When polar orthorhombic (Pca21) ZrO$_{2}$ with Y on 18.8% of the cation sites and compensating vacancies on 4.69% of the O sites (stress-free, one Zr$_{26}$Y$_{6}$O$_{61}$ SQS, monodomain, 1 = long axis, 3 = polarization direction with fluorite as the nonpolar reference) is calculated with DFT-r2SCAN (remark: not checked against measurements; the polar phase is strongly distorted; a more distorted form of the stress-free polar phase is lower), the elastic constant C11 is 299 GPa, the elastic constant C22 is 371 GPa, the elastic constant C33 is 374 GPa, the elastic constant C23 is 127 GPa, the elastic constant C13 is 94 GPa and the elastic constant C12 is 119 GPa.
When wurtzite GaN with La on 16.7% of the cation sites ((0001) film at -1% biaxial strain, one quasi-random Ga40La8N48 cell, single domain) is calculated with DFT (LDA) (remark: not checked against measurements), the elastic constant C11 is 273 GPa, the elastic constant C12 is 142 GPa, the elastic constant C13 is 113 GPa, the elastic constant C33 is 298 GPa and the elastic constant C44 is 62 GPa.
We ran DFT-PBEsol on wurtzite AlN with Ca on 16.7% of the cation sites and Hf on 16.7% of the cation sites ((0001) film at -3% biaxial strain, one quasi-random Al32Ca8Hf8N48 cell, single domain) (remark: not checked against measurements) and found that its elastic constant C11 is 273 GPa, its elastic constant C12 is 140 GPa, its elastic constant C13 is 122 GPa, its elastic constant C33 is 271 GPa and its elastic constant C44 is 57 GPa.
We ran DFT-r2SCAN on polar orthorhombic (Pca21) ZrO$_{2}$ with Pb on 9.38% of the cation sites and compensating vacancies on 4.69% of the O sites (stress-free, one Zr$_{29}$Pb$_{3}$O$_{61}$ SQS, monodomain, 1 = long axis, 3 = polarization direction with fluorite as the nonpolar reference) (remark: not checked against measurements) and found that its elastic constant C11 is 276 GPa, its elastic constant C22 is 281 GPa, its elastic constant C33 is 303 GPa, its elastic constant C23 is 90 GPa, its elastic constant C13 is 79 GPa and its elastic constant C12 is 97 GPa.
When wurtzite AlN doped with Y (25% of all cation sites), with the dopants restricted to alternating c-planes (Al$_{36}$Y$_{12}$N$_{48}$ supercell, zero stress, monodomain) is calculated with r²SCAN+rVV10 (remark: not checked against measurements), the elastic constant C11 is 279 GPa, the elastic constant C12 is 124 GPa, the elastic constant C13 is 116 GPa, the elastic constant C33 is 277 GPa and the elastic constant C44 is 64 GPa.
When polar orthorhombic (Pca21) ZrO$_{2}$ with Sc on 6.25% of the cation sites and Mo on 3.12% of the cation sites (stress-free, one Zr$_{29}$Sc$_{2}$MoO$_{64}$ SQS, monodomain, 1 = long axis, 3 = polarization direction with fluorite as the nonpolar reference) is calculated with DFT-PBEsol (remark: not checked against measurements), the elastic constant C11 is 333 GPa, the elastic constant C22 is 361 GPa, the elastic constant C33 is 353 GPa, the elastic constant C23 is 118 GPa, the elastic constant C13 is 98 GPa and the elastic constant C12 is 129 GPa.
We ran DFT-HSE06 on ZrO$_{2}$:Sn (polar orthorhombic, Pca2_1) with Sn on 3.12% of cation sites and 1.56% of O sites vacant, the vacancies uncompensated (stress-free, one Zr$_{31}$SnO$_{63}$ SQS, monodomain, 1 = long axis, 3 = polarization direction with fluorite as the nonpolar reference) (remark: not checked against measurements) and found that its elastic constant C11 is 333 GPa, its elastic constant C22 is 379 GPa, its elastic constant C33 is 377 GPa, its elastic constant C23 is 123 GPa, its elastic constant C13 is 92 GPa and its elastic constant C12 is 122 GPa.
When polar orthorhombic (Pca21) Hf$_{0.5}$Zr$_{0.5}$O$_{2}$ with Lu on 6.25% of the cation sites and compensating vacancies on 1.56% of the O sites (biaxially strained (0%) (111) film, one Hf$_{15}$Zr$_{15}$Lu$_{2}$O$_{63}$ special quasi-random supercell, monodomain state, direction 1 the long axis and direction 3 the polar axis, with P measured from fluorite) is calculated with DFT (LDA) (remark: not checked against measurements), the elastic constant C11 is 398 GPa, the elastic constant C22 is 394 GPa, the elastic constant C33 is 387 GPa, the elastic constant C23 is 137 GPa, the elastic constant C13 is 133 GPa and the elastic constant C12 is 167 GPa.
We ran DFT-r2SCAN on polar orthorhombic (Pca21) Hf$_{0.5}$Zr$_{0.5}$O$_{2}$ with Sr on 3.12% of the cation sites and compensating vacancies on 1.56% of the O sites (biaxially strained (-1%) (111) film, one Zr$_{16}$Hf$_{15}$SrO$_{63}$ special quasi-random supercell, monodomain state, direction 1 the long axis and direction 3 the polar axis, with P measured from fluorite) (remark: not checked against measurements) and found that its elastic constant C11 is 381 GPa, its elastic constant C22 is 384 GPa, its elastic constant C33 is 380 GPa, its elastic constant C23 is 127 GPa, its elastic constant C13 is 118 GPa and its elastic constant C12 is 149 GPa.
When wz-AlN:Ga,La with 16.7% Ga and 16.7% La as percentages of all cation sites (zero stress, one Al$_{32}$Ga$_{8}$La$_{8}$N$_{48}$ special quasirandom structure (SQS), single-domain) is calculated with r²SCAN+rVV10 (remark: not checked against measurements), the elastic constant C11 is 279 GPa, the elastic constant C12 is 126 GPa, the elastic constant C13 is 101 GPa, the elastic constant C33 is 309 GPa and the elastic constant C44 is 77 GPa.
When tin-doped Hf$_{0.5}$Zr$_{0.5}$O$_{2}$ in the polar Pca2_1 phase, Sn on 6.25% of cation sites (biaxially strained (0%) (111) film, one Hf$_{15}$Zr$_{15}$Sn$_{2}$O$_{64}$ special quasi-random supercell, monodomain state, direction 1 the long axis and direction 3 the polar axis, with P measured from fluorite) is calculated with r²SCAN+rVV10 (remark: not checked against measurements), the elastic constant C11 is 357 GPa, the elastic constant C22 is 397 GPa, the elastic constant C33 is 382 GPa, the elastic constant C23 is 125 GPa, the elastic constant C13 is 96 GPa and the elastic constant C12 is 138 GPa.
We ran DFT-PBEsol on polar Pca2₁ ZrO$_{2}$ with cation-site V and anion-site N fractions of 12.5% and 6.25% respectively (stress-free, one Zr$_{28}$V$_{4}$O$_{60}$N$_{4}$ SQS, monodomain, 1 = long axis, 3 = polarization direction with fluorite as the nonpolar reference) (remark: not checked against measurements; a more distorted form of the stress-free polar phase is lower) and found that its elastic constant C11 is 268 GPa, its elastic constant C22 is 349 GPa, its elastic constant C33 is 345 GPa, its elastic constant C23 is 131 GPa, its elastic constant C13 is 91 GPa and its elastic constant C12 is 116 GPa.
We ran DFT-PBEsol on germanium-doped Hf$_{0.5}$Zr$_{0.5}$O$_{2}$ in the polar Pca2_1 phase, Ge on 6.25% of cation sites (stress-free, one Hf$_{15}$Zr$_{15}$Ge$_{2}$O$_{64}$ SQS, monodomain, 1 = long axis, 3 = polarization direction with fluorite as the nonpolar reference) (remark: not checked against measurements) and found that its elastic constant C11 is 308 GPa, its elastic constant C22 is 371 GPa, its elastic constant C33 is 375 GPa, its elastic constant C23 is 130 GPa, its elastic constant C13 is 97 GPa and its elastic constant C12 is 121 GPa.
We ran r²SCAN+rVV10 on wz-AlN:Zn,Zr with 8.33% Zn and 8.33% Zr as percentages of all cation sites ((0001) film, ε$_{xx}$ = ε$_{yy}$ = -3%, single SQS cell (Al$_{40}$Zn$_{4}$Zr$_{4}$N$_{48}$), single ferroelectric domain) (remark: not checked against measurements) and found that its elastic constant C11 is 402 GPa, its elastic constant C12 is 182 GPa, its elastic constant C13 is 125 GPa, its elastic constant C33 is 401 GPa and its elastic constant C44 is 87 GPa.
We ran DFT-PBEsol on wurtzite AlN doped with 33.3% Y on the cation sites ((0001) film, ε$_{xx}$ = ε$_{yy}$ = 0%, single SQS cell (Al$_{32}$Y$_{16}$N$_{48}$), single ferroelectric domain) (remark: not checked against measurements) and found that its elastic constant C11 is 245 GPa, its elastic constant C12 is 131 GPa, its elastic constant C13 is 120 GPa, its elastic constant C33 is 208 GPa and its elastic constant C44 is 73 GPa.
When wurtzite Al$_{0.75}$Sc$_{0.25}$N doped with 8.33% B on the cation sites ((0001) film, ε$_{xx}$ = ε$_{yy}$ = +2%, single SQS cell (Al$_{32}$Sc$_{12}$B$_{4}$N$_{48}$), single ferroelectric domain) is calculated with DFT (LDA) (remark: not checked against measurements), the elastic constant C11 is 280 GPa, the elastic constant C12 is 131 GPa, the elastic constant C13 is 122 GPa, the elastic constant C33 is 174 GPa and the elastic constant C44 is 110 GPa.
When wurtzite GaN with Sc on 16.7% of the cation sites ((0001) film at -1% biaxial strain, one quasi-random Ga40Sc8N48 cell, single domain) is calculated with DFT-PBEsol (remark: not checked against measurements), the elastic constant C11 is 313 GPa, the elastic constant C12 is 144 GPa, the elastic constant C13 is 115 GPa, the elastic constant C33 is 316 GPa and the elastic constant C44 is 76 GPa.
When wz-AlN:Mg,Ta with 16.7% Mg and 8.33% Ta as percentages of all cation sites ((0001) film, ε$_{xx}$ = ε$_{yy}$ = -3%, single SQS cell (Al$_{36}$Mg$_{8}$Ta$_{4}$N$_{48}$), single ferroelectric domain) is calculated with DFT-r2SCAN (remark: not checked against measurements), the elastic constant C11 is 384 GPa, the elastic constant C12 is 168 GPa, the elastic constant C13 is 115 GPa, the elastic constant C33 is 368 GPa and the elastic constant C44 is 89 GPa.
We ran DFT-PBEsol on wz-AlN:Zn,Si with 16.7% Zn and 16.7% Si as percentages of all cation sites ((0001) film, ε$_{xx}$ = ε$_{yy}$ = 0%, single SQS cell (Al$_{32}$Zn$_{8}$Si$_{8}$N$_{48}$), single ferroelectric domain) (remark: not checked against measurements) and found that its elastic constant C11 is 360 GPa, its elastic constant C12 is 133 GPa, its elastic constant C13 is 106 GPa, its elastic constant C33 is 362 GPa and its elastic constant C44 is 100 GPa.
When wurtzite AlN with B on 20.8% of the cation sites (stress-free, one quasi-random Al38B10N48 cell, single domain) is calculated with r²SCAN+rVV10 (remark: not checked against measurements), the elastic constant C11 is 446 GPa, the elastic constant C12 is 150 GPa, the elastic constant C13 is 124 GPa, the elastic constant C33 is 410 GPa and the elastic constant C44 is 136 GPa.
When wurtzite AlN doped with 33.3% Sc on the cation sites ((0001) film, ε$_{xx}$ = ε$_{yy}$ = -1%, single SQS cell (Al$_{32}$Sc$_{16}$N$_{48}$), single ferroelectric domain) is calculated with r²SCAN+rVV10 (remark: not checked against measurements), the elastic constant C11 is 322 GPa, the elastic constant C12 is 158 GPa, the elastic constant C13 is 137 GPa, the elastic constant C33 is 236 GPa and the elastic constant C44 is 96 GPa.
When Zr-doped wurtzite AlN with Zr on 6.25% of cation sites and charge-compensating vacancies on 2.08% of cation sites (zero stress, one Al$_{44}$Zr$_{3}$N$_{48}$ special quasirandom structure (SQS), single-domain) is calculated with r²SCAN+rVV10 (remark: not checked against measurements), the elastic constant C11 is 369 GPa, the elastic constant C12 is 143 GPa, the elastic constant C13 is 112 GPa, the elastic constant C33 is 319 GPa and the elastic constant C44 is 114 GPa.
When wurtzite AlN with Sc on 8.33% of the cation sites ((0001) film at +2% biaxial strain, one quasi-random Al44Sc4N48 cell, single domain) is calculated with DFT (LDA) (remark: not checked against measurements), the elastic constant C11 is 339 GPa, the elastic constant C12 is 125 GPa, the elastic constant C13 is 120 GPa, the elastic constant C33 is 255 GPa and the elastic constant C44 is 120 GPa.
We ran DFT (LDA) on wurtzite AlN with Dy on 16.7% of the cation sites (stress-free, one quasi-random Al40Dy8N48 cell, single domain) (remark: not checked against measurements) and found that its elastic constant C11 is 313 GPa, its elastic constant C12 is 142 GPa, its elastic constant C13 is 124 GPa, its elastic constant C33 is 284 GPa and its elastic constant C44 is 91 GPa.